[r2SCAN] ordered W1.5Mo0.5Rh [Fmm2]: heat of formation = 0.18 eV atom⁻¹
[PBEsol] Na2LiAg3C6 [R32], +2.25% strain applied along the [11-20] axis (remark: without LO-TO splitting): ω_max(Γ) = 1977 cm⁻¹